First-principles data

transition-state theory on ωB97M-V//r2SCAN+rVV10 predicts that tetrakis(dimethylamido)hafnium adsorbed on a full inhibitor layer of acetic acid (bound by AcOH + OH* → C2H3O2* + H2O; 3.4 per nm²) on amorphous SiO2 with 4.1×10¹⁴ OH/cm² (in-plane cell area 1.45 nm²) (remark: not checked against measurements; one patch of a glass that a learned potential made; the slab has a lower form; with estimated vibrations) has an Arrhenius desorption activation energy of the intact molecule at 250 °C of 1.06 eV, a base-10 logarithm of the rate constant for desorption of the intact molecule in s⁻¹ at 150 °C of 9.6 and a base-10 logarithm of the rate constant for desorption of the intact molecule in s⁻¹ at 250 °C of 12.0.